DFT results

an O vacancy near the interface of Al2SiO5 on GaN(0001), 3.0 Å into the amorphous Al2SiO5 from interface 1, the Ga face, (0001), of GaN against Al2SiO5, at a site bonded to 1 Al + 1 Si
functional: HSE06
remark: one site in one model; a metastable level; includes a wider rearrangement of the stack; not converged with the cell's size; a lower structure may be missing; this method missed its lab check; includes rebonding
vertical level above valence band of GaN (charge +1 to +2): -0.30 eV
relaxation energy after the vertical transition (charge +1 to +2): 3.36 eV
mass-weighted displacement ΔQ between the charge states (+2/+1): 16.2 amu^½ Å